[r2SCAN] In2O3 (amorphous), O atom (bonded to 3 In; 3.08 Å from the defect) at an O vacancy (charge +2; the missing O was bonded to 4 In; nearest metals In at 2.2 Å, In at 2.4 Å, In at 2.4 Å, In at 2.7 Å and In at 4.0 Å) (remark: not checked against measurements; a learned potential made the glass; without the cell's charged background, about 0.2 eV higher per unit of positive charge; with the core hole its sign may differ): initial-state contribution to the O 1s binding energy shift from the average over O atoms in the defect-free film = -0.31 eV, initial-state O 1s core-level binding energy shift relative to the same atom in the defect-free structure = 0.26 eV
[rev-vdW-DF2] Ti(CH3CH(CH3)O)2(NH3) adsorbed on N/Ti-terminated TiN(100): nearest surface N distance from adsorbate Ti = 1.92 Å, shortest bond from adsorbate Ti to surface Ti = 2.84 Å, nearest surface Ti distance from adsorbate O = 2.17 Å, C-C bond length of the adsorbed species = 1.52 Å, d_Ti–O of the adsorbed species = 1.95 Å, d_C–O of the adsorbed species = 1.42 Å
[r2SCAN+SOC + Boltzmann transport with a constant mean free path] ordered PtCd0.5Zn0.5 (P4/mmm), at the r2SCAN equilibrium geometry (remark: not checked against measurements): three-axis-averaged transverse orbital Δρ/ρ(0) at Bℓ = 100 T nm (ℓ the mean free path) = 0.52 %, three-axis-averaged transverse orbital Δρ/ρ(0) at Bℓ = 1000 T nm (ℓ the mean free path) = 21 %, longitudinal orbital magnetoresistance Δρ/ρ at Bℓ = 100 T nm, averaged over three axes = 0.077 %, longitudinal orbital magnetoresistance Δρ/ρ at Bℓ = 1000 T nm, averaged over three axes = 1.9 %
[rev-vdW-DF2] loss of a C atom from CNH* to the Ir(111) surface, leaving NH* + C*: stretched C-N bond length in the TS geometry (bond breaking) = 1.74 Å, magnitude of the TS imaginary frequency with the slab atoms held fixed = 455 cm-1, q_ads(TS), net Bader charge = -0.75 e, ZPE correction to E_a,fwd = -0.03 eV